At the LAK + Boltzmann transport level, hcp Ru(11-20) capped with a thin melt-quenched TiN layer (45 atoms/nm² layer, averaged over 2 samples, 80 Å² surface cell) (remark: the same calculation in r2SCAN missed its lab check; a learned potential made the layer; so thin a layer can crystallize, which makes the result depend on the cell) shows a diffuseness 1 - p of electron scattering (share of drift momentum lost, 0 if specular) of 0.685, an added resistivity times thickness per surface of a thick film (averaged over current directions) of 5.26 μΩ cm nm, an added resistivity times thickness per surface of a thick film (current along [0001]) of 3.02 μΩ cm nm and an added resistivity times thickness per surface of a thick film (current along [1-100]) of 7.50 μΩ cm nm.

At the PBEsol + spin-orbit coupling + Boltzmann transport level, fluorine adsorption system on fcc iridium (100) with one adsorbed atom per cell (118 Å² surface supercell) (remark: the same calculation in r2SCAN missed its lab check) shows a diffuseness 1 - p of electron scattering (share of drift momentum lost, 0 if specular) of 0.398, an added resistivity times thickness per surface of a thick film of 3.06 μΩ cm nm, a diffuse-scattering cross-section per defect of 15.3 Å² and a rise in resistivity times thickness over the clean surface's, scaled to one defect per nm² of 1.17 μΩ cm nm.